LaLuTe6 (No. 38), uniaxial [100] strain of +1.2% / vdW-DF-C09 / density of states within about 0.2 eV of the Fermi level: 0.257 states/eV per atom
Co2FePd (No. 11) / DFT (PBEsol) / density: 9.773 g/cm³ / mean distance to the nearest neighbour: 2.474 Å / lattice constant a: 5.161 Å / lattice constant b: 2.593 Å / lattice constant c: 7.547 Å / β of the conventional cell: 109.5 °
Ba2O6TiZr (No. 25), (001) in-plane biaxial strain of -2.25% / AM05 (remark: doubtful: it includes the strain energy of another functional's geometry) / energy relative to the unstrained cell: 3.481 meV/atom
Cr2P2Sr (No. 66) / DFT (PBE) / largest spin moment on one atom: 2.690 μB
O2SeSrTi (No. 25) / DFT-LDA / longest distance from O to its first shell of neighbours: 1.913 Å
As2Fe2H2O10Pb (No. 12), (110)-layered antiferromagnetic order / DFT (r2SCAN) (remark: doubtful: it includes the strain energy of another functional's geometry) / energy relative to the ferromagnetic start: -60.22 meV per Fe atom
Sn2SeTe, sheet, on the lattice of Ge2SeTe / rev-vdW-DF2 / mean distance to the nearest neighbour: 2.882 Å / height between the outermost atoms: 9.253 Å / mean distance from the Sn site to its first shell of neighbours: 2.920 Å
In6N5P (No. 8) / GFN1-xTB (tight binding) / lowest optical phonon at the zone centre (negative if imaginary): 42.34 cm⁻¹
CuLi2Sb (No. 225) / PBE+D4 / density of states within about 0.2 eV of the Fermi level: 0.321 states/eV per atom / mean Fermi velocity: 6.455 10⁵ m/s / elastic constant C11: 40.33 GPa / elastic constant C12: 57.14 GPa / elastic constant C44: 54.73 GPa
stannite Cu2HgSiTe4 (No. 121), uniaxial [110] strain of +1.5% / MACE-MPA-0 (machine-learned potential) / volume: 29.3 Å³/atom
LaLiGa3 (I-4m2) / PET-MAD-S 1.6 (machine-learned potential) / formation energy: -0.63 eV/atom
TlBiOSe (P4/mmm) / SevenNet-l3i5 (machine-learned potential) / lowest optical phonon at the zone centre (negative if imaginary): -356.9 cm⁻¹